Calculated properties

crystal  space group  case  method  remark  result  experiment
Ba2PbTeO6  C2/m  -  DFT (PBEsol)  doubtful  CBM effective mass 0.42 m0  -
NaMgBiI6  P312  -  AM05  doubtful  mh* (harmonic average over directions) 1.217 m0  -
Mg2PdAl  P4/mmm  -  r2SCAN meta-GGA  -  density of states within about 0.2 eV of the Fermi energy 0.324 states/eV per atom; average electron speed at the Fermi level 9.561 10⁵ m/s  -
Hf2ZrGeO8  Cmmm  -  DFT-LDA  -  calculated band gap Eg 2.20 eV  -
Fe4Co2PdNi  Amm2  -  EAM (force field)  doubtful: it relaxed to a cell whose proportions differ from the given one's by over 8%; without LO-TO splitting  highest phonon wavenumber at q = 0 (without LO–TO splitting) 311 1/cm  -
α-Bi2SeO5  -  under biaxial strain of +1.5% in the (010) plane  rVV10  -  energy relative to the unstrained structure 2.331 meV per atom; average in-plane normal stress (+ tensile, − compressive) 1.477 GPa  -
K2CdSiTe4  Fmm2  under biaxial strain of +1.5% in the (010) plane  DD-PBE0+SOC  -  calculated smallest direct gap 1.426 eV  -
InGa2TeSe2  -  ultrathin sheet  DFT-LDA  -  mh* (harmonic average over directions) 0.218 m0  -
Co4LiIn3  P4/mmm  -  PBEsol+SOC  -  density of states within about 0.2 eV of the Fermi energy 0.872 states/eV per atom; maximum local spin moment 1.261 μB; maximum absolute local orbital moment 0.105 μB  -
Sc4AlInSi4  P4/m  -  DFT (PBEsol)  -  density of states within about 0.2 eV of the Fermi energy 0.355 states/eV per atom  -
Au2GaSn2  Cmc2_1  -2.4% [010] uniaxial strain  r2SCAN meta-GGA  -  longest Ga bond length in the first coordination shell 2.768 Å; mean lateral strain ε_lat 0.952 %  -
Fe6OF11  Amm2  -  r2SCAN meta-GGA  -  maximum local spin moment 4.020 μB  -
MoSe2  P-6m2  P = 1.5 GPa  GFN1-xTB (tight binding)  doubtful: it relaxed to a cell whose proportions differ from the given one's by over 8%  mh* (harmonic average over directions) 1.901 m0  MoSe2 (phase not stated): hole mass = 0.75 m_e (monolayer, spin-resolved, heavier of two spin-split valence bands)
PbZn4S5  I4/mmm  -  DFT-LDA  doubtful: it includes the strain energy of another functional's geometry  heat of formation -0.49 eV atom⁻¹  -
Ti2MnRh2PdGa2  P-4m2  -  HSE12+SOC  -  density of states within about 0.2 eV of the Fermi energy 0.185 states/eV per atom  -
Li2SiSeO6  R3  -  HSE06 hybrid DFT  -  elastic constant C13 9.18 GPa; elastic constant C33 120.4 GPa; elastic constant C44 16.97 GPa; polycrystalline Poisson's ratio ν (Hill average) 0.275  -
ScTi2N3  P-3m1  on the lattice of ScHf2N3  r2SCAN meta-GGA  -  calculated band gap Eg 0.00 eV  -
RuPt6Ni  P4/mmm  -  HISS  -  density of states within about 0.2 eV of the Fermi energy 0.324 states/eV per atom; spin polarisation in the vicinity of the Fermi level -17.05 %; maximum local spin moment 2.782 μB  -
2H-WSe2  P63/mmc  +1.12% shear strain between [11-20] and [1-100]  rev-vdW-DF2  -  calculated smallest direct gap 1.516 eV  unstrained WSe2 (2H, P63/mmc): smallest direct gap = 1.73 eV
V2TaNbO8  Cmm2  ferromagnetic (110) planes stacked antiferromagnetically  DFT (PBEsol)  -  density of states within about 0.4 eV of the Fermi energy 0.556 states/eV per atom; maximum local spin moment 1.436 μB; energy difference E − EFM (reference initialized as FM) 162.3 meV per V atom  -
WTiO4  I4_1md  under biaxial strain of +2.4% in the (001) plane, other dimensions fixed  DFT (PBEsol)  doubtful: the average over energy may be far from the value at the Fermi level itself, and can even change the other way  density of states within about 0.4 eV of the Fermi energy 0.522 states/eV per atom  -
hcp Ru  -  under biaxial strain of -0.8% in the (0001) plane  EAM (force field)  without LO-TO splitting  highest phonon wavenumber at q = 0 (without LO–TO splitting) 323 1/cm  -
MnGeF6  P-1  -  HSE06 hybrid DFT  -  incompressibility 19 GPa  -
CrNbCN  P4/mmm  -  SevenNet-l3i5 (machine-learned potential)  -  G_Hill 118.5 GPa; VRH Young's modulus 308.8 GPa; polycrystalline Poisson's ratio ν (Hill average) 0.303; polycrystalline longitudinal sound velocity 7.755 km/s; transverse acoustic velocity vT in polycrystalline form 4.124 km/s; Debye characteristic temperature from elastic data 632.9 K  -
spinel Ni2GeO4  -  P = 7.5 GPa  HSE06 hybrid DFT  -  cell volume per atom 9.6 Å3/atom  -
Nb4Ta3Mo2  P-3m1  P = 6 GPa  r2SCAN meta-GGA  -  cell volume per atom 16.9 Å3/atom  -
Li2HgSiSe3Te  Cm  -  HLE16  -  calculated band gap Eg 1.54 eV  -
TaNbHf2Se6Te2  P3m1  -  rVV10  -  cell volume per atom 25.5 Å3/atom  -
KMnBiCl6  P312  ferromagnetic (0001) planes stacked antiferromagnetically  r2SCAN meta-GGA  -  total magnetic moment per atom 0.00 μB/atom  -
TlInBiH  P3m1  -  r2SCAN meta-GGA  -  mh* (harmonic average over directions) 0.234 m0  -
InBiS2  C2/c  -  r2SCAN meta-GGA  -  calculated band gap Eg 0.00 eV  -
Ag2ZrWO6  R3  -  DFT (PBEsol)  doubtful  mh* (harmonic average over directions) 2.594 m0  -